First-principles data

[r2SCAN] N_O with an additional F near the a-SiO2/a-InGaZnO4 interface, model 2, z = 3.5 Å into amorphous InGaZnO4, with z = 0 at interface 1 (remark: one site in one model; includes a wider rearrangement of the stack; an unsure charge correction; not checked against measurements): F binding energy relative to interstitial F 7.0 Å into a-InGaZnO4, positive if bound, EF at the VBM of a-InGaZnO4 = 5.68 eV, Eb(F) referenced to F interstitial 7.0 Å inside a-InGaZnO4, bound > 0, EF = midgap of a-InGaZnO4 = 2.61 eV